Cd4ZnSe2Te3 (space group R3m, No. 160), on the lattice of Hg4ZnSe2Te3 / HSE03 / calculated band gap 0.8 eV
InAt3 (space group C2/m, No. 12) / r2SCAN+D4 / calculated band gap 1.2 eV
YScTe (space group P4/nmm, No. 129) / MACE-MPA-0 (machine-learned potential) / wavenumber of the lowest-lying optical phonon at the Brillouin zone centre (negative if imaginary) 71.61 cm-1
HfTaB2 (space group Amm2) / MS-B86bl / average DOS within approximately ±0.2 eV of the Fermi level 0.302 states/eV per atom / Fermi-surface average of vF 5.884 10⁵ m/s
V7Ir (space group I4/mmm) / PBEsol+SOC / average DOS within approximately ±0.2 eV of the Fermi level 0.900 states/eV per atom
TiNbGa2As2 (space group P4mm) / HISS / calculated band gap 0.0 eV
AgCuCdSnSeS3 (space group P1, No. 1) / HISS / calculated band gap 1.7 eV
Ba4AsBiO (space group I4mm, No. 107) / r2SCAN+rVV10 / V/N 35 Å³/atom
Al2GaAsP2 (space group I-4m2, No. 119) / PET-OMAD-S (machine-learned potential) / ω_max(Γ) of the simulation cell 430.3 cm-1
Sn2GePb5 (space group Pm, No. 6), +4.5% biaxial strain in the (001) plane / PET-OMat-S (machine-learned potential) (remark: without LO-TO splitting) / highest optical phonon frequency at Γ 148 cm-1
SrAgSn3 (space group I4mm) / rSCAN / average DOS within approximately ±0.2 eV of the Fermi level 0.267 states/eV per atom
In3GaNAs3 (space group Cm, No. 8) / PET-OMAD-S (machine-learned potential) (remark: doubtful: the cell and its end members may not have kept one structure) / enthalpy of mixing ΔH_mix from the Cm end members Ga4NAs3 and In4NAs3 68.61 meV/atom
MgPt2 (space group P-62m, No. 189) / LDA / V/N 15 Å³/atom
Ti2TaC3 (space group P-3m1, No. 164) / r2SCAN (remark: without LO-TO splitting) / highest optical phonon frequency at Γ 672 cm-1
PdPtAuCu2 (space group Cm, No. 8), at 2.5 GPa / PBEsol / wavenumber of the lowest-lying optical phonon at the Brillouin zone centre (negative if imaginary) 103.1 cm-1
Sc3GaAl2N6 (space group P-3m1, No. 164) / r2SCAN / formation enthalpy -1.6 eV/atom